Relaxed structures from a DFT study of Mg on In's site next to Si on In's site in InP (F-43m)

They can include metastable forms and reference structures, such as a clean host or a free molecule. Learned potentials proposed many of the starting structures, and made any amorphous part.

A periodic cell (In126MgP128Si), relaxed in HSE06:
256
Lattice="-11.8044 11.8044 11.8044 11.8044 -11.8044 11.8044 11.8044 11.8044 -11.8044" pbc="T T T"
P 13.249 10.352 -10.334
In 11.835 8.873 -8.851
In 8.883 11.83 -8.877
P 7.38 7.378 -7.378
P 13.278 7.373 -7.367
P 10.329 10.33 -7.382
P 7.381 13.272 -7.382
In 11.804 5.9 -5.895
In 8.86 8.859 -5.906
In 5.907 11.805 -5.906
P 13.282 4.422 -4.423
P 4.429 7.38 -4.429
P 10.323 7.374 -4.424
P 7.378 10.329 -4.427
P 4.426 13.278 -4.425
In 2.954 5.903 -2.951
In 8.843 5.893 -2.954
In 5.904 8.854 -2.953
In 11.806 8.854 -2.955
In 2.951 11.799 -2.952
In 8.845 11.816 -2.954
In 5.878 14.78 -2.952
In 11.805 2.949 -2.949
In 14.769 5.889 -2.949
P 7.372 1.475 -1.474
P 13.282 1.475 -1.473
P 4.428 4.43 -1.472
P 10.326 4.424 -1.477
P 16.252 4.408 -1.479
P 1.479 7.378 -1.471
P 7.378 7.377 -1.476
P 13.285 7.372 -1.481
P 4.427 10.327 -1.474
P 10.326 10.334 -1.481
P 1.475 13.275 -1.474
P 7.362 13.296 -1.478
P 4.382 16.275 -1.488
In 5.891 0.007 0.007
In 11.804 0.009 0.008
In 2.935 2.939 -0.022
In 14.767 2.944 -0.001
In 8.849 2.953 0.002
In 0.002 5.894 0.002
In 5.905 5.902 0.002
In 11.807 5.899 -0.006
In 2.959 8.848 0.008
In 8.853 8.856 -0.007
In -0.002 11.798 0.002
In 5.898 11.809 -0.002
In 2.941 14.768 -0.007
In 2.888 20.718 -0.006
P 22.163 1.424 1.424
P 1.464 16.276 1.433
P 4.383 19.193 1.43
P 7.372 -1.474 1.475
P 13.282 -1.473 1.475
P 4.416 1.478 1.478
P 10.328 1.489 1.488
P 16.249 1.467 1.467
P 1.476 4.418 1.477
P 7.381 4.431 1.485
P 13.283 4.424 1.473
P -1.476 7.375 1.477
P 4.441 7.378 1.492
P 10.329 7.376 1.47
P 1.477 10.326 1.477
P 7.377 10.33 1.475
P -1.476 13.28 1.477
P 4.42 13.291 1.468
P 7.368 16.238 1.467
P -1.469 19.194 1.487
In 11.805 -2.949 2.948
In 2.935 -0.022 2.939
In 14.767 -0.001 2.944
In -0.026 2.914 2.914
In 5.896 2.949 2.948
In 17.718 2.947 2.947
In -2.951 5.894 2.95
In 2.948 5.894 2.948
In 14.763 5.896 2.944
In 11.803 8.853 2.937
In 2.95 11.809 2.946
In 8.848 11.81 2.946
In 0 14.781 2.929
In 5.898 14.761 2.947
In 2.944 17.721 2.943
In 8.849 0.003 2.953
In 11.807 2.968 2.968
In 8.859 5.907 2.957
In -0.001 8.849 2.951
In 5.922 8.853 2.971
In -2.955 11.804 2.955
In -2.95 17.709 2.952
P 13.282 -4.423 4.422
P 4.428 -1.472 4.43
P 10.326 -1.476 4.424
P 16.252 -1.479 4.408
P 1.476 1.477 4.418
P 7.381 1.486 4.431
P 13.283 1.473 4.424
P -1.471 4.417 4.417
P 4.435 4.432 4.432
P 16.234 4.424 4.423
P -4.427 7.378 4.427
P 1.476 7.375 4.425
P 13.279 7.379 4.416
P -1.475 10.33 4.426
P 4.426 10.33 4.425
P 10.331 10.327 4.419
P 1.474 13.296 4.411
P 7.377 13.285 4.425
P -1.477 16.231 4.427
P 4.42 16.238 4.417
P 10.339 4.461 4.461
P 7.418 7.387 4.465
In 11.804 -5.895 5.9
In 2.954 -2.951 5.903
In 8.843 -2.954 5.893
In 14.769 -2.949 5.889
In 0.002 0.002 5.894
In 5.905 0.002 5.902
In 11.807 -0.006 5.899
In 2.948 2.949 5.894
In 14.763 2.944 5.896
In -2.951 2.95 5.894
In 8.859 2.957 5.907
In -5.898 5.898 5.898
In -0.003 5.894 5.894
In 5.908 5.907 5.907
In 11.837 5.931 5.93
In 14.71 8.825 5.947
In -2.949 8.853 5.904
In 2.947 8.854 5.9
In 8.888 8.884 5.94
In -5.915 11.798 5.912
In 0.001 11.814 5.893
In 5.898 11.809 5.897
In -2.956 14.753 5.902
In 2.954 14.759 5.9
In 5.901 17.705 5.9
In 11.769 11.767 5.95
P 7.38 -7.378 7.378
P 13.278 -7.367 7.373
P 4.429 -4.429 7.38
P 10.323 -4.424 7.373
P 1.479 -1.471 7.378
P 7.378 -1.476 7.377
P 13.285 -1.481 7.372
P -1.476 1.477 7.375
P 4.441 1.492 7.378
P 10.329 1.47 7.376
P -4.427 4.428 7.378
P 1.476 4.426 7.375
P 13.279 4.416 7.378
P 7.418 4.466 7.387
P -7.372 7.381 7.381
P -1.472 7.377 7.376
P 4.423 7.377 7.377
P -4.425 10.329 7.379
P 1.474 10.334 7.374
P 7.37 10.33 7.379
P -1.476 13.28 7.377
P 4.431 13.281 7.379
P -4.443 16.215 7.379
P 10.471 7.502 7.502
P 13.133 10.184 7.526
In 2.959 0.008 8.848
In -0.001 2.951 8.849
In 14.71 5.947 8.825
Si 11.779 8.849 8.849
In 8.916 11.742 8.835
In 11.835 -8.851 8.873
In 8.86 -5.906 8.858
In 5.904 -2.953 8.854
In 11.806 -2.955 8.853
In 8.853 -0.006 8.856
In 11.803 2.937 8.853
In 5.922 2.971 8.853
In -2.949 5.904 8.852
In 2.947 5.9 8.853
In 8.888 5.94 8.884
In -5.899 8.861 8.861
In 0 8.855 8.855
In 5.893 8.852 8.852
In -2.951 11.807 8.856
In 2.952 11.804 8.852
In -5.932 14.735 8.854
In 5.939 14.724 8.859
P 13.133 7.526 10.183
P 10.496 10.179 10.179
P 10.329 -7.381 10.33
P 7.378 -4.427 10.329
P 4.427 -1.473 10.327
P 10.326 -1.481 10.334
P 1.477 1.477 10.326
P 7.377 1.475 10.33
P -1.475 4.426 10.329
P 4.426 4.425 10.33
P 10.331 4.419 10.327
P -4.425 7.379 10.328
P 1.474 7.374 10.334
P 7.37 7.379 10.329
P -7.383 10.328 10.327
P -1.474 10.334 10.334
P 4.428 10.33 10.33
P 7.438 13.237 10.319
P 13.249 -10.334 10.352
In 8.916 8.835 11.742
In 8.883 -8.877 11.83
In 5.907 -5.906 11.805
In 2.951 -2.952 11.799
In 8.845 -2.954 11.816
In -0.002 0.002 11.798
In 5.898 -0.001 11.809
In 2.95 2.947 11.808
In 8.848 2.947 11.81
In -2.955 2.955 11.803
In -5.915 5.913 11.798
In 0.001 5.894 11.814
In 5.898 5.897 11.809
In 11.769 5.951 11.767
In -2.951 8.857 11.807
In 2.952 8.853 11.804
In 5.931 11.795 11.795
Mg 11.82 11.762 11.761
P 7.438 10.32 13.236
P 7.381 -7.382 13.272
P 4.426 -4.425 13.278
P 1.475 -1.474 13.275
P 7.362 -1.478 13.296
P -1.476 1.477 13.28
P 4.42 1.469 13.291
P 1.474 4.412 13.296
P 7.377 4.425 13.284
P -1.476 7.377 13.28
P 4.431 7.379 13.281
In -5.932 8.854 14.734
In 5.939 8.86 14.724
In 5.878 -2.952 14.779
In 2.942 -0.007 14.768
In 0 2.929 14.781
In 5.898 2.948 14.761
In -2.956 5.902 14.752
In 2.954 5.9 14.759
P 7.368 1.468 16.237
P -1.477 4.427 16.231
P 4.42 4.417 16.237
P -4.443 7.379 16.215
P 4.383 -1.488 16.274
P 1.464 1.434 16.276
In 2.944 2.944 17.72
In -2.95 2.952 17.709
In 5.901 5.9 17.705
P 4.383 1.43 19.193
P -1.469 1.488 19.194
In 2.888 -0.006 20.717

A periodic cell (In126MgP128Si), relaxed in DD-r2SCAN (10.3% exact exchange):
256
Lattice="-11.784 11.784 11.784 11.784 -11.784 11.784 11.784 11.784 -11.784" pbc="T T T"
P 13.226 10.334 -10.316
In 8.866 11.81 -8.861
In 11.815 8.858 -8.835
P 7.367 7.366 -7.365
P 13.255 7.36 -7.353
P 10.31 10.313 -7.368
P 7.367 13.249 -7.368
In 11.783 5.89 -5.884
In 8.844 8.844 -5.895
In 5.896 11.784 -5.895
P 13.259 4.415 -4.414
P 4.421 7.367 -4.421
P 10.305 7.361 -4.415
P 7.365 10.312 -4.418
P 4.417 13.255 -4.417
In 11.784 2.944 -2.944
In 2.949 5.894 -2.945
In 8.827 5.883 -2.948
In 14.743 5.879 -2.944
In 5.893 8.839 -2.947
In 11.785 8.838 -2.95
In 2.945 11.778 -2.946
In 8.829 11.796 -2.949
In 5.867 14.754 -2.946
P 7.359 1.472 -1.471
P 13.258 1.473 -1.47
P 4.42 4.423 -1.469
P 10.307 4.416 -1.474
P 16.224 4.4 -1.476
P 1.476 7.365 -1.467
P 7.365 7.365 -1.473
P 13.262 7.36 -1.478
P 4.419 10.309 -1.47
P 10.307 10.317 -1.478
P 1.472 13.252 -1.471
P 7.349 13.273 -1.475
P 4.374 16.247 -1.484
In 5.88 0.007 0.007
In 11.783 0.009 0.009
In 2.929 2.934 -0.022
In 8.833 2.948 0.003
In 14.741 2.94 0
In 0.001 5.884 0.002
In 5.894 5.892 0.003
In 11.786 5.889 -0.006
In 2.954 8.833 0.009
In 8.838 8.841 -0.006
In -0.002 11.778 0.003
In 5.887 11.789 -0.001
In 2.936 14.742 -0.006
In 2.883 20.681 -0.005
P 22.123 1.422 1.422
P 1.461 16.249 1.432
P 4.375 19.159 1.428
P 7.359 -1.472 1.472
P 13.258 -1.47 1.473
P 4.408 1.476 1.476
P 10.31 1.486 1.487
P 16.22 1.465 1.465
P 1.472 4.411 1.475
P 7.368 4.423 1.483
P 13.259 4.416 1.471
P -1.474 7.363 1.475
P 4.433 7.365 1.49
P 10.31 7.364 1.467
P 1.474 10.309 1.475
P 7.364 10.312 1.473
P -1.473 13.257 1.475
P 4.412 13.268 1.467
P 7.355 16.209 1.466
P -1.467 19.161 1.486
In 11.784 -2.944 2.944
In 2.929 -0.022 2.934
In 8.833 0.002 2.948
In 14.741 0 2.94
In -0.027 2.909 2.909
In 5.885 2.943 2.944
In 17.687 2.943 2.943
In -2.947 5.884 2.945
In 2.943 5.884 2.944
In 14.737 5.886 2.939
In -0.001 8.834 2.947
In 11.783 8.838 2.933
In 2.944 11.788 2.942
In 8.832 11.79 2.942
In 5.888 14.735 2.943
In 0 14.756 2.924
In -2.945 17.679 2.947
In 2.938 17.69 2.94
In 11.786 2.963 2.963
In 8.843 5.897 2.952
In 5.912 8.838 2.967
In -2.95 11.783 2.951
P 13.259 -4.415 4.415
P 4.42 -1.469 4.423
P 10.307 -1.474 4.417
P 16.224 -1.476 4.4
P 1.472 1.475 4.411
P 7.368 1.483 4.424
P 13.259 1.47 4.417
P -1.469 4.409 4.409
P 4.426 4.424 4.424
P 16.205 4.416 4.416
P -4.42 7.366 4.42
P 1.473 7.363 4.418
P 13.256 7.366 4.409
P -1.472 10.312 4.419
P 4.418 10.313 4.418
P 10.313 10.309 4.412
P 1.471 13.274 4.404
P 7.364 13.262 4.418
P -1.475 16.203 4.42
P 4.413 16.21 4.41
P 10.321 4.454 4.454
P 7.405 7.374 4.459
In 11.784 -5.885 5.89
In 2.949 -2.945 5.894
In 8.827 -2.949 5.883
In 14.743 -2.944 5.879
In 0.001 0.002 5.884
In 5.894 0.002 5.892
In 11.786 -0.006 5.889
In -2.947 2.945 5.884
In 2.943 2.943 5.884
In 14.737 2.939 5.886
In 8.843 2.952 5.897
In -5.889 5.889 5.889
In -0.003 5.884 5.884
In 5.897 5.897 5.897
In 11.815 5.921 5.921
In -2.944 8.838 5.894
In 2.941 8.839 5.89
In 14.684 8.811 5.937
In 8.872 8.868 5.93
In 11.75 11.747 5.941
In -5.904 11.778 5.902
In 0.001 11.794 5.883
In 5.888 11.789 5.887
In -2.951 14.727 5.892
In 2.948 14.733 5.89
In 5.89 17.674 5.891
P 7.367 -7.365 7.366
P 13.255 -7.353 7.36
P 4.421 -4.421 7.368
P 10.305 -4.416 7.361
P 1.476 -1.468 7.366
P 7.365 -1.473 7.365
P 13.262 -1.478 7.36
P -1.474 1.475 7.363
P 4.433 1.49 7.365
P 10.31 1.467 7.364
P -4.42 4.42 7.366
P 1.473 4.418 7.363
P 13.256 4.409 7.366
P 7.405 4.458 7.374
P -7.36 7.368 7.369
P -1.469 7.364 7.364
P 4.415 7.365 7.365
P -4.418 10.311 7.367
P 1.471 10.316 7.362
P 7.357 10.312 7.366
P -1.474 13.258 7.365
P 4.422 13.259 7.367
P -4.436 16.187 7.367
P 10.452 7.489 7.49
P 13.11 10.166 7.514
In 8.844 -5.895 8.844
In 11.785 -2.95 8.839
In 5.893 -2.947 8.839
In 2.954 0.009 8.833
In 8.838 -0.006 8.841
In -0.001 2.946 8.834
In 11.783 2.932 8.838
In 5.912 2.967 8.838
In -2.944 5.894 8.838
In 2.941 5.89 8.839
In 14.684 5.937 8.811
In -5.889 8.846 8.846
In 0 8.84 8.84
In 5.883 8.838 8.838
Si 11.758 8.835 8.835
In 8.9 11.723 8.821
In -2.947 11.787 8.842
In 2.946 11.784 8.838
In -5.922 14.709 8.839
In 5.929 14.699 8.845
In 11.815 -8.835 8.858
In 8.872 5.93 8.868
P 13.11 7.513 10.166
P 10.477 10.162 10.163
P 13.226 -10.316 10.334
P 10.31 -7.368 10.313
P 7.365 -4.418 10.312
P 4.419 -1.471 10.309
P 10.307 -1.479 10.317
P 1.474 1.475 10.309
P 7.365 1.473 10.312
P -1.472 4.419 10.312
P 4.418 4.418 10.313
P 10.313 4.412 10.309
P -4.418 7.367 10.311
P 1.471 7.362 10.316
P 7.357 7.366 10.312
P -7.371 10.31 10.31
P -1.472 10.316 10.317
P 4.42 10.313 10.313
P 7.425 13.214 10.303
In 11.75 5.941 11.748
In 8.9 8.82 11.723
Mg 11.797 11.742 11.742
In 8.866 -8.861 11.811
In 5.896 -5.895 11.785
In 2.945 -2.946 11.779
In 8.829 -2.949 11.796
In -0.002 0.002 11.778
In 5.887 -0.001 11.789
In 2.944 2.942 11.788
In 8.832 2.942 11.79
In -2.95 2.95 11.784
In -5.904 5.902 11.778
In 0.001 5.883 11.794
In 5.888 5.887 11.789
In -2.947 8.841 11.787
In 2.946 8.838 11.784
In 5.919 11.775 11.776
P 7.367 -7.368 13.25
P 7.425 10.302 13.214
P 4.417 -4.417 13.255
P 1.472 -1.471 13.253
P 7.349 -1.475 13.274
P -1.473 1.474 13.257
P 4.412 1.467 13.268
P 1.471 4.404 13.274
P 7.364 4.418 13.262
P -1.474 7.364 13.258
P 4.422 7.367 13.259
In 2.936 -0.006 14.743
In 5.888 2.943 14.736
In -2.951 5.892 14.728
In 2.948 5.89 14.734
In -5.922 8.839 14.709
In 5.929 8.845 14.699
In 5.867 -2.947 14.755
In 0 2.924 14.756
P 4.374 -1.485 16.247
P 1.461 1.431 16.249
P 7.355 1.465 16.21
P -1.475 4.42 16.204
P 4.413 4.41 16.21
P -4.436 7.367 16.187
In -2.945 2.947 17.679
In 2.938 2.939 17.69
In 5.89 5.89 17.675
P 4.375 1.427 19.16
P -1.467 1.486 19.161
In 2.883 -0.006 20.681

A periodic cell (In126MgP128Si), relaxed in r2SCAN:
256
Lattice="-11.8135 11.8135 11.8135 11.8135 -11.8135 11.8135 11.8135 11.8135 -11.8135" pbc="T T T"
P 13.257 10.362 -10.344
In 11.845 8.88 -8.857
In 8.889 11.84 -8.883
P 7.385 7.384 -7.383
P 13.288 7.379 -7.372
P 10.336 10.339 -7.387
P 7.386 13.282 -7.387
In 11.813 5.905 -5.899
In 8.866 8.866 -5.91
In 5.911 11.814 -5.91
P 13.292 4.426 -4.426
P 4.432 7.386 -4.432
P 10.331 7.379 -4.427
P 7.383 10.338 -4.43
P 4.429 13.288 -4.428
In 11.814 2.951 -2.951
In 2.956 5.908 -2.952
In 8.849 5.898 -2.956
In 14.78 5.894 -2.951
In 5.908 8.861 -2.955
In 11.815 8.861 -2.957
In 2.953 11.808 -2.953
In 8.851 11.826 -2.956
In 5.882 14.792 -2.954
P 7.377 1.476 -1.475
P 13.291 1.477 -1.474
P 4.431 4.434 -1.472
P 10.333 4.428 -1.477
P 16.265 4.411 -1.479
P 1.48 7.384 -1.471
P 7.383 7.383 -1.477
P 13.295 7.378 -1.482
P 4.43 10.335 -1.474
P 10.333 10.342 -1.482
P 1.476 13.285 -1.475
P 7.367 13.307 -1.479
P 4.385 16.288 -1.488
In 5.895 0.007 0.007
In 11.812 0.009 0.009
In 2.936 2.941 -0.022
In 14.778 2.947 0
In 8.855 2.956 0.003
In 0.001 5.898 0.002
In 5.909 5.907 0.003
In 11.815 5.904 -0.006
In 2.962 8.855 0.009
In 8.86 8.863 -0.006
In -0.002 11.808 0.003
In 5.902 11.818 -0.001
In 2.944 14.779 -0.006
In 2.889 20.733 -0.005
P 22.18 1.422 1.423
P 1.465 16.29 1.435
P 4.386 19.208 1.431
P 7.377 -1.475 1.476
P 13.291 -1.474 1.477
P 4.419 1.479 1.48
P 10.336 1.49 1.491
P 16.261 1.468 1.469
P 1.476 4.421 1.478
P 7.386 4.435 1.487
P 13.293 4.428 1.474
P -1.478 7.381 1.479
P 4.444 7.383 1.494
P 10.336 7.382 1.471
P 1.478 10.334 1.479
P 7.383 10.338 1.476
P -1.477 13.29 1.478
P 4.423 13.301 1.47
P 7.373 16.25 1.469
P -1.471 19.21 1.49
In 2.937 -0.023 2.941
In 14.778 0 2.947
In -0.028 2.915 2.915
In 14.774 5.901 2.947
In 11.812 8.86 2.94
In 2.952 11.818 2.949
In 8.854 11.819 2.949
In 0 14.793 2.931
In 2.946 17.734 2.947
In 11.814 -2.951 2.951
In 8.855 0.003 2.956
In 17.731 2.95 2.95
In 5.899 2.951 2.951
In 11.815 2.971 2.971
In -2.954 5.899 2.953
In 2.95 5.898 2.951
In 8.865 5.912 2.96
In -0.002 8.856 2.954
In 5.927 8.86 2.975
In -2.958 11.813 2.958
In 5.903 14.772 2.951
In -2.952 17.723 2.955
P 13.292 -4.426 4.426
P 4.431 -1.473 4.434
P 10.333 -1.478 4.428
P 16.265 -1.48 4.411
P 1.476 1.478 4.421
P 7.386 1.487 4.435
P 13.293 1.474 4.428
P -1.472 4.419 4.42
P 4.437 4.435 4.435
P 16.246 4.427 4.428
P -4.431 7.384 4.432
P 1.477 7.381 4.429
P 13.289 7.385 4.42
P -1.476 10.338 4.43
P 4.429 10.338 4.429
P 10.339 10.335 4.423
P 1.475 13.308 4.415
P 7.382 13.295 4.429
P -1.478 16.244 4.431
P 4.424 16.25 4.421
P 10.347 4.465 4.466
P 7.424 7.392 4.47
In 11.813 -5.899 5.905
In 2.956 -2.953 5.909
In 8.849 -2.956 5.898
In 14.78 -2.951 5.894
In 0.001 0.002 5.899
In 5.909 0.002 5.907
In 11.815 -0.006 5.904
In 14.774 2.946 5.901
In -2.954 2.952 5.899
In 2.95 2.95 5.898
In 8.865 2.959 5.912
In -5.903 5.903 5.904
In -0.003 5.898 5.899
In 5.912 5.912 5.912
In 11.845 5.936 5.936
In -2.951 8.86 5.909
In 2.948 8.861 5.905
In 8.895 8.891 5.946
In -5.919 11.808 5.917
In 0.001 11.824 5.898
In 5.902 11.819 5.902
In -2.959 14.764 5.907
In 2.956 14.77 5.905
In 5.905 17.719 5.905
In 14.72 8.833 5.953
In 11.779 11.776 5.957
P 7.385 -7.383 7.385
P 13.288 -7.372 7.379
P 4.432 -4.433 7.386
P 10.331 -4.427 7.38
P 1.48 -1.471 7.384
P 7.383 -1.477 7.383
P 13.295 -1.482 7.378
P -1.478 1.478 7.381
P 4.444 1.494 7.384
P 10.336 1.471 7.382
P -4.431 4.431 7.385
P 1.477 4.429 7.381
P 13.289 4.419 7.385
P 7.424 4.47 7.392
P -7.378 7.387 7.387
P -1.473 7.382 7.382
P 4.425 7.383 7.383
P -4.429 10.337 7.386
P 1.474 10.342 7.38
P 7.375 10.338 7.385
P -1.477 13.291 7.383
P 4.433 13.292 7.385
P -4.448 16.227 7.386
P 10.48 7.51 7.51
P 13.142 10.191 7.534
In 14.72 5.953 8.833
In 8.923 11.751 8.843
In 11.845 -8.858 8.881
In 8.866 -5.91 8.866
In 5.908 -2.955 8.861
In 11.815 -2.957 8.861
In 2.962 0.009 8.855
In 8.86 -0.007 8.863
In 11.812 2.94 8.86
In -0.002 2.954 8.856
In 5.927 2.974 8.86
In -2.951 5.909 8.86
In 2.948 5.904 8.861
In 8.895 5.945 8.891
In -5.904 8.868 8.868
In 0 8.862 8.863
In 5.897 8.86 8.86
Si 11.787 8.857 8.858
In -2.954 11.816 8.864
In 2.953 11.814 8.86
In -5.937 14.746 8.861
In 5.944 14.736 8.867
P 13.142 7.534 10.191
P 10.507 10.189 10.189
P 10.336 -7.387 10.339
P 7.384 -4.43 10.338
P 4.431 -1.474 10.335
P 10.333 -1.482 10.343
P 1.478 1.478 10.334
P 7.383 1.476 10.338
P -1.476 4.43 10.338
P 4.429 4.429 10.339
P 10.339 4.423 10.335
P -4.429 7.385 10.337
P 1.474 7.38 10.342
P 7.375 7.385 10.338
P -7.39 10.336 10.336
P -1.475 10.342 10.343
P 4.431 10.339 10.339
P 7.444 13.247 10.329
P 13.257 -10.344 10.362
In 8.889 -8.884 11.841
In 5.911 -5.91 11.814
In 2.953 -2.953 11.808
In 8.851 -2.956 11.826
In -0.002 0.002 11.808
In 5.902 -0.001 11.819
In 2.952 2.949 11.818
In 8.854 2.949 11.82
In -2.958 2.958 11.813
In -5.919 5.917 11.808
In 0.001 5.898 11.824
In 5.902 5.902 11.819
In 11.779 5.956 11.777
In 8.923 8.843 11.751
In -2.954 8.864 11.816
In 2.953 8.86 11.814
In 5.934 11.805 11.805
Mg 11.826 11.77 11.77
P 7.444 10.328 13.247
P 7.386 -7.387 13.283
P 4.429 -4.428 13.289
P 1.476 -1.475 13.286
P 7.367 -1.479 13.307
P -1.477 1.478 13.291
P 4.423 1.47 13.301
P 1.475 4.415 13.308
P 7.382 4.429 13.295
P -1.477 7.383 13.291
P 4.433 7.385 13.292
In -5.937 8.861 14.746
In 5.944 8.867 14.736
In 5.882 -2.954 14.792
In 2.944 -0.006 14.78
In 0 2.931 14.793
In 5.903 2.95 14.773
In -2.959 5.907 14.764
In 2.956 5.905 14.771
P -1.478 4.431 16.244
P -4.448 7.385 16.227
P 4.385 -1.488 16.288
P 1.465 1.435 16.29
P 7.373 1.469 16.25
P 4.424 4.421 16.25
In 2.946 2.947 17.735
In -2.952 2.955 17.724
In 5.905 5.905 17.719
P 4.386 1.431 19.208
P -1.471 1.49 19.21
In 2.889 -0.006 20.733
